AsGa, arsenic vacancy adjacent to a hydrogen interstitial, charge +2, C3v symmetry, local vibrational mode: the highest of 2, mainly a stretch of Ga-H / RPBE at r2SCAN's lattice / harmonic wavenumber (64-site cell, one k-point) 1519 cm-1
ZnO (P63mc) with Tl on 6.25% of the Zn sites (2.6×10²¹ cm⁻³), periodic array of neutral dopants, at the undoped r2SCAN lattice, no spin-orbit coupling / r2SCAN (remark: not checked against measurements) / shift on doping of the lowest level into which the conduction band edge splits -0.675 eV / spectral weight of the lowest level into which the conduction band edge splits 80 % / shift on doping of the second-lowest level into which the conduction band edge splits 1.545 eV / spectral weight of the second-lowest level into which the conduction band edge splits 17 %
glassy ZnSnO$_{3}$, reaction Zn-O + NH3 → Zn-NH2 + H-O of one molecule with one Zn-O bond, at one 2.01 Å bond picked for a low transition state, with the attacked Zn bonded to 4 O, and the leaving O to 2 Sn and 1 Zn at angles of 98° and 132° to the bond / transition-state theory on r2SCAN+rVV10 (remark: not checked against measurements; a learned potential made the glass; other bonds change too; rough, as the saddle's unstable mode wasn't resolved; a higher saddle may lie on the way; no tunnelling or back reaction) / log10 of the prefactor in s⁻¹ (including the zero-point term, 25 °C) 13.9 / log10 of the prefactor in s⁻¹ (including the zero-point term, 400 °C) 13.1 / log10 of the prefactor in s⁻¹ (including the zero-point term, 900 °C) 12.9
the gas-phase abstraction Rh(EtCp)(CO)2 + NH2 → Rh(cyclo[C(CHCH3)CHCHCHCH])(CO)2 + NH3 / ωB97X-D3(BJ) / Hirshfeld charge on the Rh in the first product 0.21 e / N-H distance (new bond in the second product) 1.01 Å / N-H Mayer bond order (new bond in the second product) 1.00 / Hirshfeld charge on the N in the second product -0.33 e
ZrO$_{2}$(001) (monoclinic, clean surface), ordered monolayer of the sulfonic acid C10H5F17O3S (R-SO3H → RSO3* + H*, R = 1H,1H,2H,2H-perfluorodecyl, H* on a surface anion) / r2SCAN+rVV10 on rev-vdW-DF2 geometries (remark: this kind of calculation missed its lab check; at one density or more, includes a rearrangement of the surface) / packing density with the lowest energy per molecule (out of 1.86, 2.48 and 3.73) 1.86 molecules/nm²
β-Ga$_{2}$O$_{3}$ film (C2/m phase, (100) orientation, free-standing, 6 cation layers), indexed on a 12.2 × 3.0 × 5.8 Å cell, 2×1 cell, bare, doped with 1 Sc for Ga per 35 Å² cell, dopants in the middle layers / r2SCAN on r2SCAN+rVV10 geometries (remark: not checked against measurements) / solution energy (taking up bixbyite Sc2O3 and giving off β-Ga2O3) 0.313 eV per Sc / magnitude of the change on doping in the vacuum-level step 0.16 eV
β-Si3N4(0001) with 6.0 NH2 and 6.0 NH per nm², etch step (*N)2(*NH)Zr(NH2) + HF(g) + H2O(g) → (*N)2(*NH)ZrF + H2O(g) + NH3(g) (HF replacing NH2, with H2O as the proton's relay; Zr in place of the reacting Si atom; the site also has a dative bond to *NH), 1.50 nm² cell / HSE06-D3(BJ)//r2SCAN+rVV10 with a ωB97M-V cluster correction (remark: not checked against measurements) / reaction energy (from the separated reactants to the separated products) -1.37 eV / reaction energy (from the separated reactants to the adsorbed products, before desorption) -2.30 eV / desorption energy of both gaseous products 0.92 eV
shorted thin-film capacitor of wurtzite-structured Al$_{0.67}$Sc$_{0.33}$N(0001) with N-terminated TiN(111) as top and bottom electrodes, 8 cation planes thick, ordered alloy with zigzag chains of the rarer cation, rock-salt TiN strained to fit the film, abrupt single-domain model / self-consistent HSE06 on r2SCAN+rVV10 geometries (remark: the same calculation in HSE06 missed its lab check; the electrode is strained by up to 5.6%; a hybrid is unreliable in the metal) / electron barrier (interface that the polarization points away from) 3.12 eV / electron barrier (interface that the polarization points toward) 3.06 eV / hole barrier (interface that the polarization points away from) 1.07 eV / hole barrier (interface that the polarization points toward) 1.13 eV
GaN, boron at the gallium position adjacent to zinc at the gallium position, charge -1, atom: Zn with 4 N at 2.01 to 2.08 Å, part of the defect / HSE06 ΔSCF on r2SCAN geometries (remark: such values missed their lab check, which had only other elements) / core-level Zn 2p binding-energy shift (relative to Zn on Ga's site at charge -1) 0.15 eV
amorphous In-Ga-Zn oxide (In:Ga:Zn = 1:3:6), In atom (bonded to 5 O; 3.78 Å from the defect) at interstitial H (charge -1; as a hydroxyl; nearest metals Zn at 2.5 Å, Ga at 2.5 Å, Zn at 2.5 Å, Ga at 2.7 Å and Zn at 3.0 Å) / HSE06 on r2SCAN geometries (remark: such values missed their lab check, which had only other elements; a learned potential made the glass; metals trap two of the electrons, and in HSE06 such forms are almost never as stable as charge +1; includes a lasting rearrangement of the glass) / quadrupole coupling C_Q of ¹¹⁵In -331 MHz
SnF$_{4}$ (001) surface, ligand transfer F* + Hhfac → hfac* + HF, which hands hfac to a top Sn atom (originally bonded to 6 F), 1.65 nm² cell / rev-vdW-DF2//r2SCAN+rVV10 (remark: not checked against measurements) / adsorption energy before reaction (negative if bound) -0.64 eV / reaction energy (from the separated reactants to the separated products) 0.14 eV / reaction energy (from the separated reactants to the adsorbed products, before desorption) 0.10 eV / desorption energy of the gaseous product 0.04 eV
α-Al2O3 (R-3c), C on O's site next to Y on Al's site, charge -1, spin 1/2, about C1 symmetry, nucleus: Al with 5 O at 1.88 to 2.07 Å and 1 C at 1.89 Å, 1.89 Å from the atom with the most spin / DD-PBE0 on HSE06 geometries / quadrupole coupling eQVzz/h of ²⁷Al -17.0 MHz / net spin on the atom (in its Voronoi cell) 0.009 electrons
hydrogen interstitial (H_i) in a-In-Sn-Zn-O with In:Sn:Zn = 3:1:2, mean over samples / HISS + transition-state theory with r2SCAN prefactors (remark: a learned potential made the glass; the activation energy is too high, to judge by measurements on In-Ga-Zn oxides) / activation energy of the defect's diffusivity (charge +1, 100 to 400 °C) 1.16 eV
hydroxylated monoclinic HfO$_{2}$ ($\bar{1}$11) with terminal and bridging OH densities of 2.3 and 2.3 nm⁻² respectively, reaction O-H* + O-SiH2(NEt2)* → (O)2SiH2* + HNEt2 (later ligand exchange; following O-H* + SiH2(NEt2)2 → O-SiH2(NEt2)* + HNEt2; the grafted Si is bonded to one O of the surface), 1.31 nm² cell / r2SCAN+rVV10 (remark: not checked against measurements; other bonds change too) / reaction energy (to the separated products) 1.29 eV / reaction energy (to the adsorbed products, before desorption) 0.51 eV / desorption energy of the gaseous product 0.78 eV
amorphous In-Ga oxide (In:Ga = 2:1), Ga atom (bonded to 6 O; to 5 O without the defect; 2.58 Å from the defect) at an O vacancy holding two H (charge +2; as one H on metal and a hydroxyl; the missing O was bonded to 2 In and 1 Ga; nearest metals Ga at 1.9 Å, In at 2.2 Å, In at 2.2 Å, In at 3.4 Å and In at 3.7 Å) / r2SCAN (remark: such values missed their lab check; a learned potential made the glass) / quadrupole coupling C_Q of ⁷¹Ga 24.4 MHz / field-gradient asymmetry η 0.16
third transition state in the aqueous cleavage of the Hf-N bond of Hf(NH2)3-NHHf(NH2)3 (a cluster model of a nitrogen-rich nitride of Hf) by HF2⁻, 3 further explicit waters, etchant at 1 mol/L, a path on which the metal first binds the new group; at this point: Hf-F forms / B3LYP-D4/C-PCM / Hf-N distance (bond to the leaving group) 2.249 Å / magnitude of the imaginary frequency 83 cm-1 / Hf-F distance (forming bond) 3.082 Å / angle between the forming bond and the bond to the leaving group 135 degrees
C (Fd-3m), O on C's site, charge -1, 1 unpaired electron / PBEsol (partly with r2SCAN force constants) + T-matrix (remark: not checked against measurements; leaves out scattering by the defect's spin or reorientation; rough, as its spin state depends on the k-points) / lowest resonant phonon-scattering frequency (sharp or broad, from the scattering phase shifts) 8.6 THz
monolayer SnGeSSe in the SnS structure (Ge, Se above, Sn, S below), in a form with the polar displacement turned along the zigzag axis, on the polar form's lattice / r2SCAN+rVV10 (remark: not checked against measurements) / energy relative to the polar form 294.94 meV per 4-atom cell
non-crystalline In-Ga oxide of metal composition In:Ga = 1:2, Ga atom (bonded to 4 O; 2.70 Å from the defect) at interstitial H (charge +1; as a hydroxyl; nearest metals Ga at 2.5 Å, Ga at 2.7 Å, Ga at 2.7 Å, In at 2.7 Å and Ga at 3.3 Å) / HSE06 on r2SCAN geometries (remark: such values missed their lab check; a learned potential made the glass) / quadrupole coupling C_Q of ⁷¹Ga 14.2 MHz
TaCl5 adsorbed on bare Si0.5Ge0.5(100), with buckled dimers (p(2×2)), coverage 0.82 per nm², intact / r2SCAN+rVV10 (remark: partly dissociated, with a bond stretched by over 18%; one random arrangement of the alloy) / shortest bond from adsorbate Ta to surface Ge 2.73 Å / shortest bond from adsorbate Cl to surface Si 2.19 Å / largest change in Ta-Cl bond length on adsorption 0.522 Å
the aqueous cleavage of the Si-Ge bond of SiH(GeH3)(OH)-GeH3 (a cluster model of SiGe) by acid hydrolysis with H3O⁺, 3 further explicit waters, etchant at 1 mol/L, direct path with no adduct / ωB97M-V/C-PCM//B3LYP-D4 (remark: this method missed its lab check; probably too high, as the hydronium must stay beside the bond; ωB97M-V's barriers for Ge and SiGe are far above those from measured etch rates) / Gibbs energy barrier at 25 °C (largest rise from the reactants or any minimum reached first) 162.0 kJ/mol / log10 of the Eyring rate per bond in s⁻¹ (25 °C, 1 mol/L of etchant) -15.6
cubic CNb (#225), vacancy-assisted bismuth migration, on C's site, paired with a vacancy of C / PBEsol on r2SCAN geometries (remark: the same calculation in r2SCAN missed its lab check; the ideal crystal is unstable in this method) / activation energy of diffusion at a fixed vacancy concentration 3.48 eV
fluorinated bixbyite Y$_{2}$O$_{3}$(111) with 3.1 F/nm², reaction YI* + F* + HI(g) → YI2* + HF(g) at a top Y atom (originally bonded to 3 O and 3 F), 1.94 nm² cell / RPBE//r2SCAN+rVV10 (remark: not checked against measurements; a state may be metastable) / reaction energy of the ligand's uptake 0.57 eV
otherwise H-terminated 4H-SiC(000$\bar{1}$), reaction SiF4(g) → SiF3* + F* (dissociative adsorption) at two neighbouring top atoms (bare C and bare C), 0.98 nm² cell / transition-state theory on RPBE//r2SCAN+rVV10 (remark: r2SCAN+rVV10 missed its lab check on barriers; a barrierless path may exist; a lower path may exist; its electronic state is in doubt) / log10 of the rate of crossing the barrier in s⁻¹ (from the gas at 1 Torr, per free site, 1100 °C) -0.6 / log10 of the rate of crossing the barrier in s⁻¹ (from the gas at 1 Torr, per free site, 1350 °C) 0.0 / log10 of the rate of crossing the barrier in s⁻¹ (from the gas at 1 Torr, per free site, 1600 °C) 0.5